First-principles data

GGA-PBEsol run on tetragonal W5Ti3 (P-4m2, tetragonal) finished: minimum optical phonon frequency ω_min at the Γ point (imaginary modes negative) = 82.80 cm⁻¹, ab-plane electron-phonon resistivity at 300 K = 77.53 μΩ·cm, c-axis electron-phonon resistivity at 300 K = 114.3 μΩ·cm, λ_e-ph = 0.826, electron MFP at 300 K = 1.782 nm
HSE run on tetragonal Ru2Pt3Ag (P4/mmm, tetragonal) finished: minimum optical phonon frequency ω_min at the Γ point (imaginary modes negative) = 60.67 cm⁻¹
r²SCAN run on KNO2 (C2) finished: minimum optical phonon frequency ω_min at the Γ point (imaginary modes negative) = 84.21 cm⁻¹
GGA-PBEsol run on BaMgPd2Al2 (P-3m1) finished: minimum optical phonon frequency ω_min at the Γ point (imaginary modes negative) = 41.89 cm⁻¹
GGA-PBEsol run on orthorhombic TaPd2 (Immm, orthorhombic), (001) in-plane biaxial strain of +3.6%, no out-of-plane cell relaxation finished: minimum optical phonon frequency ω_min at the Γ point (imaginary modes negative) = 98.86 cm⁻¹
GGA-PBEsol run on fluorite-type CoSi2 (Fm-3m, cubic), [110]–[001] shear strain: +2.25% finished: minimum optical phonon frequency ω_min at the Γ point (imaginary modes negative) = 334.9 cm⁻¹
MACE-MPA-0 (machine-learned potential) run on tiemannite (HgSe), under uniaxial strain of -1.5% in the [111] direction finished: minimum optical phonon frequency ω_min at the Γ point (imaginary modes negative) = 105.0 cm⁻¹
vdW-DF-cx run on In2Si2O7 (C2/m) finished: minimum optical phonon frequency ω_min at the Γ point (imaginary modes negative) = 91.00 cm⁻¹
HSE run on MgAg2Cu (I4/mmm), -1.2% biaxial strain in the (110) plane finished: minimum optical phonon frequency ω_min at the Γ point (imaginary modes negative) = 88.86 cm⁻¹
GGA-PBEsol run on BaPdZn2 (R-3m), +3.6% biaxial strain in the (0001) plane finished: minimum optical phonon frequency ω_min at the Γ point (imaginary modes negative) = 49.08 cm⁻¹
PET-MAD-S 1.6 (machine-learned potential) run on trigonal RaCd2Sb2 (P-3m1, trigonal), at p = 4 GPa finished: minimum optical phonon frequency ω_min at the Γ point (imaginary modes negative) = 38.72 cm⁻¹
MACE-MPA-0 (machine-learned potential) run on CaTi2N3 (Immm) finished: minimum optical phonon frequency ω_min at the Γ point (imaginary modes negative) = 123.0 cm⁻¹
N12 run on cubic K2SiCl6 (Fm-3m, cubic) finished: minimum optical phonon frequency ω_min at the Γ point (imaginary modes negative) = -63.17 cm⁻¹, relative permittivity ε_r (electronic contribution, averaged over directions) = 2.642, n_avg (long-wavelength limit, mean over directions) = 1.625, signed birefringence (n_ε − n_ω) = 0.000
r2SCAN+D3(BJ) run on trigonal NbMoSe3Te (P3m1, trigonal), (0001) in-plane biaxial strain of -3%, no out-of-plane cell relaxation finished: minimum optical phonon frequency ω_min at the Γ point (imaginary modes negative) = 27.34 cm⁻¹
vdW-DF-C09 run on tetragonal RbCl2F (P4/mmm, tetragonal) finished: minimum optical phonon frequency ω_min at the Γ point (imaginary modes negative) = 54.85 cm⁻¹
MACE-MPA-0 (machine-learned potential) run on rhombohedral Pt2Au3 (R-3m, rhombohedral), (0001) biaxial strain, ε = +1% finished: minimum optical phonon frequency ω_min at the Γ point (imaginary modes negative) = 32.28 cm⁻¹
r2SCAN+D3(BJ) run on rhombohedral Rb3WO3F3 (R3, rhombohedral) finished: minimum optical phonon frequency ω_min at the Γ point (imaginary modes negative) = 53.20 cm⁻¹, relative permittivity ε_r (electronic contribution, averaged over directions) = 2.433, n_avg (long-wavelength limit, mean over directions) = 1.560, signed birefringence (n_ε − n_ω) = -0.059
EAM (force field) run on rhombohedral Ta2CoAl3 (R-3m, rhombohedral), under uniaxial strain of +1% in the [11-20] direction (remark: doubtful: it relaxed to a cell whose proportions differ from the given one's by over 8%) finished: minimum optical phonon frequency ω_min at the Γ point (imaginary modes negative) = -45.79 cm⁻¹
GGA-PBEsol run on rhombohedral Hf2V3Pt (R-3m, rhombohedral), under uniaxial strain of +1.5% in the [0001] direction finished: minimum optical phonon frequency ω_min at the Γ point (imaginary modes negative) = 106.4 cm⁻¹
HSE run on Mg4PdAl (I422) finished: minimum optical phonon frequency ω_min at the Γ point (imaginary modes negative) = 113.2 cm⁻¹
PET-MAD-S 1.6+D3(BJ) (machine-learned potential) run on trigonal AlSbSiS (P3m1, trigonal) finished: minimum optical phonon frequency ω_min at the Γ point (imaginary modes negative) = 80.02 cm⁻¹, mean κ_lat (T = 300 K) = 26.53 W/m-K, lattice contribution to the thermal conductivity normal to the c axis at 300 K = 37.76 W/m-K, c-axis component of the lattice thermal conductivity tensor at 300 K = 4.058 W/m-K, κ_l,avg (300 K, no isotope scattering) = 27.46 W/m-K
HSE run on tetragonal W2Ru3Al (P4/mmm, tetragonal) finished: minimum optical phonon frequency ω_min at the Γ point (imaginary modes negative) = 88.24 cm⁻¹
HISS run on orthorhombic SrO2 (Immm, orthorhombic) finished: minimum optical phonon frequency ω_min at the Γ point (imaginary modes negative) = 198.9 cm⁻¹
r2SCAN+D4 run on trigonal MgCdZnO3 (P-3m1, trigonal), under uniaxial strain of -3% in the [0001] direction, other dimensions fixed finished: minimum optical phonon frequency ω_min at the Γ point (imaginary modes negative) = 68.16 cm⁻¹, relative permittivity ε_r (electronic contribution, averaged over directions) = 4.347, n_avg (long-wavelength limit, mean over directions) = 2.085
GGA-PBEsol run on orthorhombic Cu2CdSiS4 (Pmn2_1, orthorhombic), under uniaxial strain of -0.75% in the [010] direction finished: minimum optical phonon frequency ω_min at the Γ point (imaginary modes negative) = 48.65 cm⁻¹
r²SCAN run on rhombohedral Ga4AlNAs4 (R3m, rhombohedral) finished: minimum optical phonon frequency ω_min at the Γ point (imaginary modes negative) = 44.25 cm⁻¹
HISS run on cubic Mn3Si (Pm-3m, cubic), using the Mn3Ge cell parameters (remark: doubtful) finished: minimum optical phonon frequency ω_min at the Γ point (imaginary modes negative) = 145.3 cm⁻¹
r²SCAN run on NbRuCo2 (P4/mmm), +3% shear strain between [001] and [110] finished: minimum optical phonon frequency ω_min at the Γ point (imaginary modes negative) = 164.1 cm⁻¹
optB88-vdW run on AuRhF4 (Cmmm) (remark: doubtful: it relaxed to a cell whose proportions differ from the given one's by over 8%) finished: minimum optical phonon frequency ω_min at the Γ point (imaginary modes negative) = -78.24 cm⁻¹
r²SCAN run on orthorhombic B4P3Sb (Amm2, orthorhombic) finished: minimum optical phonon frequency ω_min at the Γ point (imaginary modes negative) = 139.2 cm⁻¹, mean κ_lat (T = 300 K) = 158.4 W/m-K, κ_l,avg (300 K, no isotope scattering) = 179.4 W/m-K
r²SCAN run on rhombohedral Sc3C2 (R-3m, rhombohedral) finished: minimum optical phonon frequency ω_min at the Γ point (imaginary modes negative) = 128.1 cm⁻¹
GGA-PBEsol run on tetragonal TiVGe (P4/nmm, tetragonal) finished: minimum optical phonon frequency ω_min at the Γ point (imaginary modes negative) = 124.8 cm⁻¹